{"formula": "Ru₃Ta₅", "sg": "P4/mmm, #123", "case": "niobium-on-tantalum substitution (Nb_{Ta}) (site 3 of 3), 1 of 20 replaced", "xc": "PET-OMat-S (machine-learned potential)", "substitutional energy [eV]": 0.19}
{"formula": "SnMgRbCs", "sg": "Amm2, #38", "case": "phosphorus-on-tin substitution (P_{Sn}) (site 1 of 2), 1 of 8 replaced", "xc": "r2SCAN meta-GGA", "remark": "doubtful", "substitutional energy [eV]": -0.41}
{"formula": "InAl3P4", "sg": "P-4m2", "case": "Pb substituting for In, 1 in 4", "xc": "DFT-LDA", "remark": "doubtful: it includes the strain energy of another functional's geometry", "substitutional energy [eV]": 1.60}
{"formula": "pyrite-type PbO2", "sg": "Pa-3", "case": "Ag substituting for Pb, 1 in 8", "xc": "r2SCAN meta-GGA", "substitutional energy [eV]": 4.40}
{"formula": "WH", "sg": "P-3m1, #164", "case": "tantalum-on-tungsten substitution (Ta_{W}), 1 of 18 replaced", "xc": "r²SCAN+SOC", "remark": "doubtful: it includes the strain energy of another functional's geometry", "substitutional energy [eV]": -0.39}
{"formula": "Y₆Sb₅Se", "sg": "C2/m, #12", "case": "arsenic-on-antimony substitution (As_{Sb}) (site 2 of 3), 1 of 15 replaced", "xc": "HSE06 hybrid DFT", "remark": "doubtful: it includes the strain energy of another functional's geometry", "substitutional energy [eV]": -0.71}
{"formula": "LaNa₂KCl₆", "sg": "R3, #146", "case": "lead-on-sodium substitution (Pb_{Na}) (site 1 of 2), 1 of 6 replaced", "xc": "BLYP", "remark": "doubtful: it includes the strain energy of another functional's geometry", "substitutional energy [eV]": 3.37}
{"formula": "B2 CuPd", "sg": "Pm-3m, #221", "case": "zirconium-on-palladium substitution (Zr_{Pd}), 1 of 16 replaced", "xc": "MACE-MPA-0 (machine-learned potential)", "substitutional energy [eV]": -1.26}
{"formula": "SnCa₆O₈", "sg": "Fm-3m, #225", "case": "gallium-on-tin substitution (Ga_{Sn}), 1 of 4 replaced", "xc": "SCAN+rVV10", "remark": "doubtful: it includes the strain energy of another functional's geometry", "substitutional energy [eV]": 2.21}
{"formula": "Pt₂HfS₃Se₃", "sg": "P3m1, #156", "case": "bismuth-on-selenium substitution (Bi_{Se}) (site 2 of 3), 1 of 12 replaced", "xc": "r²SCAN+rVV10", "substitutional energy [eV]": 2.77}
{"formula": "Ni3Sn2", "sg": "C2/m", "case": "As substituting for Sn (6-fold site), 1 in 12", "xc": "r²SCAN-L", "remark": "doubtful: it includes the strain energy of another functional's geometry", "substitutional energy [eV]": 0.25}
{"formula": "Sc₄AsTe₃", "sg": "Cmmm, #65", "case": "nickel-on-arsenic substitution (Ni_{As}), 1 of 4 replaced", "xc": "DFT (PBEsol)", "substitutional energy [eV]": 2.42}
{"formula": "low cristobalite (SiO₂)", "case": "platinum-on-silicon substitution (Pt_{Si}), 1 of 8 replaced", "xc": "HSE06 hybrid DFT", "substitutional energy [eV]": 10.23}
{"formula": "PbClBr", "sg": "Pnma, #62", "case": "indium-on-lead substitution (In_{Pb}), 1 of 8 replaced", "xc": "r2SCAN meta-GGA", "substitutional energy [eV]": 1.28}
{"formula": "CoCrV₂", "sg": "P4/mmm, #123", "case": "copper-on-cobalt substitution (Cu_{Co}), 1 of 8 replaced", "xc": "SevenNet-l3i5 (machine-learned potential)", "remark": "doubtful: it relaxed to a cell whose proportions differ from the given one's by over 8%", "substitutional energy [eV]": 0.32}
{"formula": "MgCrO3", "sg": "R-3", "case": "Bi substituting for Cr, 1 in 8", "xc": "DFT (PBEsol)", "substitutional energy [eV]": 3.54}